Computed values

| formula | functional | log10 threshold voltage drift (mV) |
|---|---|---|
| F–Y pair (3-fold coordinated F) in 2-nm-thick HfO2 on top of 1.15-nm-thick SiO2 with a dipole potential step of +0.2 V | HSE06 trap levels in multiphonon rate equations with Poisson's equation | -0.911 |